Hf on the Ga site in cubic GaP (total magnetization (μB): 1 for q = 0, 2 for q = -1) was studied in HSE (remark: such values missed their lab check), where its reorganization energy in charge state 0, from the optimized geometry of charge state -1 equals 0.07 eV, its Huang–Rhys factor for lattice relaxation after the charge-state change -1 → 0, evaluated in charge state 0 equals 2.8, its effective phonon energy ħΩ in charge state 0, along the 0/-1 configuration coordinate equals 19 meV, its reorganization energy in charge state -1, from the optimized geometry of charge state 0 equals 0.07 eV, its Huang–Rhys factor for lattice relaxation after the charge-state change 0 → -1, evaluated in charge state -1 equals 2.8 and its effective phonon energy ħΩ in charge state -1, along the 0/-1 configuration coordinate equals 19 meV. Co on Mg's site in MgO (space group Fm-3m) (net spin 2 μB at charge +1 and 3 μB at charge 0, in a metastable form at charge +1) was studied in HISS (remark: a lower electronic state was found; such values missed their lab check), where its reorganization energy in charge state +1, from the optimized geometry of charge state 0 equals 1.47 eV, its Huang–Rhys factor for lattice relaxation after the charge-state change 0 → +1, evaluated in charge state +1 equals 21, its effective phonon energy ħΩ in charge state +1, along the +1/0 configuration coordinate equals 63 meV, its reorganization energy in charge state 0, from the optimized geometry of charge state +1 equals 1.75 eV, its Huang–Rhys factor for lattice relaxation after the charge-state change +1 → 0, evaluated in charge state 0 equals 26 and its effective phonon energy ħΩ in charge state 0, along the +1/0 configuration coordinate equals 64 meV. Within r²SCAN, Ag on Ti's site in tetragonal SrTiO3 (space group I4/mcm) (net spin 1 μB at charge -2 and 0 μB at charge -3) (remark: depends on the cell's size; may include a distortion of the host itself; such values missed their lab check) is found to have a reorganization energy in charge state -2, from the optimized geometry of charge state -3 of 0.83 eV, a Huang–Rhys factor for lattice relaxation after the charge-state change -3 → -2, evaluated in charge state -2 of 37, an effective phonon energy ħΩ in charge state -2, along the -2/-3 configuration coordinate of 15 meV, a reorganization energy in charge state -3, from the optimized geometry of charge state -2 of 0.85 eV, a Huang–Rhys factor for lattice relaxation after the charge-state change -2 → -3, evaluated in charge state -3 of 35 and an effective phonon energy ħΩ in charge state -3, along the -2/-3 configuration coordinate of 17 meV. P on Si's site next to interstitial H in alpha-quartz SiO2 (space group P3221) (net spin 0 μB at charge 0 and 1 μB at charge -1) was studied in HSE (remark: one charge is never the lowest (negative U); such values missed their lab check), where its reorganization energy in charge state 0, from the optimized geometry of charge state -1 equals 2.37 eV. Os on Ga's site in zinc-blende GaAs (space group F-43m) (net spin 0 μB at charge +1 and 1 μB at charge 0) was studied in DD-r2SCAN (remark: such values missed their lab check), where its reorganization energy in charge state +1, from the optimized geometry of charge state 0 equals 0.15 eV, its Huang–Rhys factor for lattice relaxation after the charge-state change 0 → +1, evaluated in charge state +1 equals 10, its effective phonon energy ħΩ in charge state +1, along the +1/0 configuration coordinate equals 14 meV, its reorganization energy in charge state 0, from the optimized geometry of charge state +1 equals 0.15 eV, its Huang–Rhys factor for lattice relaxation after the charge-state change +1 → 0, evaluated in charge state 0 equals 10 and its effective phonon energy ħΩ in charge state 0, along the +1/0 configuration coordinate equals 14 meV. Fe on the Hf site in zircon-type HfSiO<sub>4</sub> (spin magnetic moments of 7 and 6 μB in charge states +1 and 0, respectively, metastable in charge state +1) was studied in DD-r2SCAN (remark: the spin is unsure; from an extrapolated curve; such values missed their lab check), where its reorganization energy in charge state +1, from the optimized geometry of charge state 0 equals 1.24 eV and its Huang–Rhys factor for lattice relaxation after the charge-state change 0 → +1, evaluated in charge state +1 equals 35. A defect pair of C in an interstitial position and substitutional In in diamond cubic Si (total magnetization (μB): 1 for q = 0, 0 for q = -1) was studied in r²SCAN (remark: such values missed their lab check), where its reorganization energy in charge state 0, from the optimized geometry of charge state -1 equals 0.08 eV, its Huang–Rhys factor for lattice relaxation after the charge-state change -1 → 0, evaluated in charge state 0 equals 2.7, its effective phonon energy ħΩ in charge state 0, along the 0/-1 configuration coordinate equals 29 meV, its reorganization energy in charge state -1, from the optimized geometry of charge state 0 equals 0.08 eV, its Huang–Rhys factor for lattice relaxation after the charge-state change 0 → -1, evaluated in charge state -1 equals 2.7 and its effective phonon energy ħΩ in charge state -1, along the 0/-1 configuration coordinate equals 30 meV. H in an interstitial position in 2H-WS<sub>2</sub> (space group P6<sub>3</sub>/mmc, #194) (spin magnetic moments of 0 and 1 μB in charge states +1 and 0, respectively, metastable in charge state +1) was studied in HSE (remark: such values missed their lab check), where its reorganization energy in charge state +1, from the optimized geometry of charge state 0 equals 0.70 eV. Au on the Ga site in beta-Ga<sub>2</sub>O<sub>3</sub> (Ga sublattice position coordinated by 6 O atoms, mean separation 2.00 Å, total spin magnetization 0 μB (charge state +2), 1 μB (charge state +1)) was studied in r²SCAN (remark: such values missed their lab check), where its reorganization energy in charge state +2, from the optimized geometry of charge state +1 equals 1.03 eV, its Huang–Rhys factor for lattice relaxation after the charge-state change +1 → +2, evaluated in charge state +2 equals 20, its effective phonon energy ħΩ in charge state +2, along the +2/+1 configuration coordinate equals 45 meV, its reorganization energy in charge state +1, from the optimized geometry of charge state +2 equals 1.14 eV, its Huang–Rhys factor for lattice relaxation after the charge-state change +2 → +1, evaluated in charge state +1 equals 26 and its effective phonon energy ħΩ in charge state +1, along the +2/+1 configuration coordinate equals 38 meV. A defect pair of a Ga monovacancy and Hf on the In site in InGaZnO<sub>4</sub> (space group P2/m, #10) (ordered cation sublattice, on the In site of 6 O neighbours (2.19 Å mean bond length), net spin 0 μB at +2, 1 μB at +1, in metastable states at +2 and +1) was studied in DD-r2SCAN (remark: the same atoms are lower as another defect; the spin is unsure; may be a broken-symmetry spin state; such values missed their lab check), where its reorganization energy in charge state +2, from the optimized geometry of charge state +1 equals 1.06 eV, its Huang–Rhys factor for lattice relaxation after the charge-state change +1 → +2, evaluated in charge state +2 equals 39, its effective phonon energy ħΩ in charge state +2, along the +2/+1 configuration coordinate equals 22 meV, its reorganization energy in charge state +1, from the optimized geometry of charge state +2 equals 1.39 eV, its Huang–Rhys factor for lattice relaxation after the charge-state change +2 → +1, evaluated in charge state +1 equals 42 and its effective phonon energy ħΩ in charge state +1, along the +2/+1 configuration coordinate equals 29 meV. C on the O site in ordered Hf<sub>0.5</sub>Zr<sub>0.5</sub>O<sub>2</sub> (space group Pc, #7) (on the O sublattice with 2 Hf and 2 Zr neighbours, average bond length 2.19 Å, total magnetization 1 μB for q = +3 and 0 μB for q = +2) was studied in HSE (remark: it has rearranged away from the named sites; such values missed their lab check), where its reorganization energy in charge state +3, from the optimized geometry of charge state +2 equals 1.16 eV, its Huang–Rhys factor for lattice relaxation after the charge-state change +2 → +3, evaluated in charge state +3 equals 34, its effective phonon energy ħΩ in charge state +3, along the +3/+2 configuration coordinate equals 28 meV, its reorganization energy in charge state +2, from the optimized geometry of charge state +3 equals 1.09 eV, its Huang–Rhys factor for lattice relaxation after the charge-state change +3 → +2, evaluated in charge state +2 equals 34 and its effective phonon energy ħΩ in charge state +2, along the +3/+2 configuration coordinate equals 27 meV. Within r²SCAN, P on the O site in wurtzite ZnO (space group P6<sub>3</sub>mc, #186) (total magnetization (μB): 0 for q = +7, 1 for q = +6) (remark: it has rearranged away from the named sites; the same atoms are lower as another defect; an unsure charge correction; one charge would lose its carrier to a band; such values missed their lab check) is found to have a reorganization energy in charge state +7, from the optimized geometry of charge state +6 of 1.10 eV. Within HSE, As on the N site in wurtzite AlN (total magnetization (μB): 2 for q = +2, 1 for q = +1) (remark: the spin is unsure; such values missed their lab check) is found to have a reorganization energy in charge state +2, from the optimized geometry of charge state +1 of 0.63 eV, a Huang–Rhys factor for lattice relaxation after the charge-state change +1 → +2, evaluated in charge state +2 of 13, an effective phonon energy ħΩ in charge state +2, along the +2/+1 configuration coordinate of 39 meV, a reorganization energy in charge state +1, from the optimized geometry of charge state +2 of 0.70 eV, a Huang–Rhys factor for lattice relaxation after the charge-state change +2 → +1, evaluated in charge state +1 of 14 and an effective phonon energy ħΩ in charge state +1, along the +2/+1 configuration coordinate of 42 meV. Within r²SCAN, a defect pair of vanadium on the Si site and As on the Si site in 4H-SiC (space group P6<sub>3</sub>mc, #186) (on a hexagonal Si lattice site and a quasi-cubic Si lattice site, respectively, total spin moment 1 μB in the +1 charge state and 2 μB in the 0 charge state) (remark: such values missed their lab check) is found to have a reorganization energy in charge state +1, from the optimized geometry of charge state 0 of 0.33 eV, a Huang–Rhys factor for lattice relaxation after the charge-state change 0 → +1, evaluated in charge state +1 of 4.0, an effective phonon energy ħΩ in charge state +1, along the +1/0 configuration coordinate of 73 meV, a reorganization energy in charge state 0, from the optimized geometry of charge state +1 of 0.32 eV, a Huang–Rhys factor for lattice relaxation after the charge-state change +1 → 0, evaluated in charge state 0 of 4.0 and an effective phonon energy ħΩ in charge state 0, along the +1/0 configuration coordinate of 72 meV. Within HISS, Ge on Cd's site in zinc-blende CdTe (space group F-43m) (net spin 1 μB at charge +1 and 0 μB at charge 0) (remark: such values missed their lab check) is found to have a reorganization energy in charge state +1, from the optimized geometry of charge state 0 of 0.31 eV, a Huang–Rhys factor for lattice relaxation after the charge-state change 0 → +1, evaluated in charge state +1 of 23, an effective phonon energy ħΩ in charge state +1, along the +1/0 configuration coordinate of 13 meV, a reorganization energy in charge state 0, from the optimized geometry of charge state +1 of 0.34 eV, a Huang–Rhys factor for lattice relaxation after the charge-state change +1 → 0, evaluated in charge state 0 of 26 and an effective phonon energy ħΩ in charge state 0, along the +1/0 configuration coordinate of 13 meV. Substitutional Se in diamond (C) (total magnetization (μB): 1 for q = +1, 0 for q = 0) was studied in DD-r2SCAN (remark: such values missed their lab check), where its reorganization energy in charge state +1, from the optimized geometry of charge state 0 equals 0.42 eV, its Huang–Rhys factor for lattice relaxation after the charge-state change 0 → +1, evaluated in charge state +1 equals 8.3, its effective phonon energy ħΩ in charge state +1, along the +1/0 configuration coordinate equals 50 meV, its reorganization energy in charge state 0, from the optimized geometry of charge state +1 equals 0.40 eV, its Huang–Rhys factor for lattice relaxation after the charge-state change +1 → 0, evaluated in charge state 0 equals 7.5 and its effective phonon energy ħΩ in charge state 0, along the +1/0 configuration coordinate equals 54 meV. Pt on the Zr site in m-ZrO<sub>2</sub> (total magnetization (μB): 0 for q = -2, 1 for q = -3) was studied in HSE (remark: one charge is never the lowest (negative U); from an extrapolated curve; such values missed their lab check), where its reorganization energy in charge state -3, from the optimized geometry of charge state -2 equals 1.19 eV and its Huang–Rhys factor for lattice relaxation after the charge-state change -2 → -3, evaluated in charge state -3 equals 28. A defect pair of a lattice vacancy and substitutional In in diamond-cubic Ge (space group Fd-3m, #227) (total magnetization (μB): 1 for q = -2, 0 for q = -3) was studied in DD-r2SCAN (remark: it has rearranged away from the named sites; depends on the cell's size; such values missed their lab check), where its reorganization energy in charge state -2, from the optimized geometry of charge state -3 equals 0.02 eV, its Huang–Rhys factor for lattice relaxation after the charge-state change -3 → -2, evaluated in charge state -2 equals 1.1, its effective phonon energy ħΩ in charge state -2, along the -2/-3 configuration coordinate equals 18 meV, its reorganization energy in charge state -3, from the optimized geometry of charge state -2 equals 0.02 eV, its Huang–Rhys factor for lattice relaxation after the charge-state change -2 → -3, evaluated in charge state -3 equals 1.1 and its effective phonon energy ħΩ in charge state -3, along the -2/-3 configuration coordinate equals 19 meV. Within r²SCAN, a defect pair of an O monovacancy and an O monovacancy in monoclinic HfO<sub>2</sub> (3-fold Hf-coordinated O site (mean distance 2.08 Å) and 3-fold Hf-coordinated O site (mean distance 2.08 Å), total magnetic moment 1 μB for q = +3 and 0 μB for q = +2) (remark: the pair isn't bound at some charges; such values missed their lab check) is found to have a reorganization energy in charge state +3, from the optimized geometry of charge state +2 of 0.83 eV, a Huang–Rhys factor for lattice relaxation after the charge-state change +2 → +3, evaluated in charge state +3 of 29, an effective phonon energy ħΩ in charge state +3, along the +3/+2 configuration coordinate of 21 meV, a reorganization energy in charge state +2, from the optimized geometry of charge state +3 of 0.97 eV, a Huang–Rhys factor for lattice relaxation after the charge-state change +3 → +2, evaluated in charge state +2 of 33 and an effective phonon energy ħΩ in charge state +2, along the +3/+2 configuration coordinate of 23 meV. Within HISS, Co on Si's site in Si2N2O (space group Cmc21) (net spin 4 μB at charge -1 and 3 μB at charge -2) (remark: such values missed their lab check) is found to have a reorganization energy in charge state -1, from the optimized geometry of charge state -2 of 0.84 eV, a Huang–Rhys factor for lattice relaxation after the charge-state change -2 → -1, evaluated in charge state -1 of 13, an effective phonon energy ħΩ in charge state -1, along the -1/-2 configuration coordinate of 56 meV, a reorganization energy in charge state -2, from the optimized geometry of charge state -1 of 0.81 eV, a Huang–Rhys factor for lattice relaxation after the charge-state change -1 → -2, evaluated in charge state -2 of 13 and an effective phonon energy ħΩ in charge state -2, along the -1/-2 configuration coordinate of 53 meV. F on O's site next to interstitial H in α-Al2O3 (space group R-3c) (net spin 0 μB at charge +2 and 1 μB at charge +1, in a metastable form at charge +2) was studied in HISS (remark: one charge is never the lowest (negative U); the pair isn't bound at some charges; from an extrapolated curve; such values missed their lab check), where its reorganization energy in charge state +1, from the optimized geometry of charge state +2 equals 4.54 eV. Fe on Ga's site next to interstitial N in wurtzite GaN (space group P63mc) (net spin 4 μB at charge 0 and 3 μB at charge -1) was studied in DD-r2SCAN (remark: such values missed their lab check), where its reorganization energy in charge state 0, from the optimized geometry of charge state -1 equals 0.48 eV, its Huang–Rhys factor for lattice relaxation after the charge-state change -1 → 0, evaluated in charge state 0 equals 11, its effective phonon energy ħΩ in charge state 0, along the 0/-1 configuration coordinate equals 36 meV, its reorganization energy in charge state -1, from the optimized geometry of charge state 0 equals 0.49 eV, its Huang–Rhys factor for lattice relaxation after the charge-state change 0 → -1, evaluated in charge state -1 equals 11 and its effective phonon energy ħΩ in charge state -1, along the 0/-1 configuration coordinate equals 38 meV. Within HSE, a defect pair of O in an interstitial position and O in an interstitial position in beta-Si<sub>3</sub>N<sub>4</sub> (total magnetization (μB): 1 for q = -1, 0 for q = -2) (remark: such values missed their lab check) is found to have a reorganization energy in charge state -1, from the optimized geometry of charge state -2 of 1.55 eV, a Huang–Rhys factor for lattice relaxation after the charge-state change -2 → -1, evaluated in charge state -1 of 37, an effective phonon energy ħΩ in charge state -1, along the -1/-2 configuration coordinate of 37 meV, a reorganization energy in charge state -2, from the optimized geometry of charge state -1 of 1.49 eV, a Huang–Rhys factor for lattice relaxation after the charge-state change -1 → -2, evaluated in charge state -2 of 33 and an effective phonon energy ħΩ in charge state -2, along the -1/-2 configuration coordinate of 41 meV. Within r²SCAN, Al on the Ge site in alpha-quartz GeO<sub>2</sub> (spin magnetic moments of 2 and 1 μB in charge states +1 and 0, respectively, metastable in charge state +1) (remark: one charge would lose its carrier to a band; from an extrapolated curve; such values missed their lab check) is found to have a reorganization energy in charge state +1, from the optimized geometry of charge state 0 of 0.39 eV and a Huang–Rhys factor for lattice relaxation after the charge-state change 0 → +1, evaluated in charge state +1 of 8.6.